[LDA] Sr2HgPBi [P21/m, no. 11]: calculated E_g = 0.00 eV
[PBEsol] Sn8Se5STe2 [F222, no. 22]: formation energy per atom = -0.38 eV per atom
[LDA] CuGaC4N4 [P-43m, no. 215]: conduction-band effective mass = 2.44 m_0
[PBEsol] HfZrC2 [P3m1, no. 156]: formation energy per atom = -0.88 eV per atom
[SCAN+rVV10] Fe5Pt3 [I4/mmm]: net spin moment = 2.04 μB per atom
[LDA] C9H7As3 [P-1, no. 2] (remark: doubtful): conduction-band effective mass = 1.35 m_0
[HSE06] Sr2CaGa2P4 [P1, no. 1], +1% uniaxial strain parallel to [100]: calculated E_g = 1.81 eV
[PBEsol] monoclinic Ag2CO3, +1.5% uniaxial strain parallel to [100] (remark: doubtful): hole effective mass (harmonic mean over directions) = 1.070 m_0
[AM05] ZrTa2Fe3 [P4/mmm, no. 123], +1.2% biaxial strain parallel to (001): net spin moment = 0.31 μB per atom
[PBEsol] In2AlGaSe4 [P1, no. 1]: optical transition energy (median) = 3.192 eV
[rMS-RPBEl] Ta4TiCrFe2 [P4/mmm, no. 123]: calculated E_g = 0.00 eV
[r2SCAN] CuSbAs2 [I-42d], +1.5% biaxial strain in the (001) plane: cell volume per atom = 24.5 Å3/atom
[HSE06] VTe2 [P-3m1, no. 164]: calculated E_g = 0.00 eV
[GAM] Sn5STe4 [R-3m, no. 166], +1% biaxial strain parallel to (10-10): cell volume per atom = 35.8 Å3/atom
[SCAN] Mo2IrCo5 [Amm2, no. 38], [010]–[100] shear strain: +0.75%: net spin moment = 0.49 μB per atom
[LDA] Au2AgPd7Sn2 [Cm, no. 8]: N(E) within ~0.4 eV of E_F = 0.465 states/eV per atom